We ran LAK on r2SCAN geometries on an In atom (bonded to 6 O; 3.76 Å from the defect) at an O vacancy holding one H (charge -1; as H on metal; the missing O was bonded to 4 In; nearest metals In at 2.0 Å, In at 2.2 Å, In at 2.3 Å, In at 2.4 Å and Zn at 3.3 Å) in a-InZnO (In:Zn = 5:1) (remark: such values missed their lab check, which had only other elements; a learned potential made the glass; it may ionize in a larger cell; metals trap two of the electrons, and in HSE06 such forms are almost never as stable as charge +1) and found that its nuclear quadrupole interaction constant C_Q(¹¹⁵In) is 169 MHz.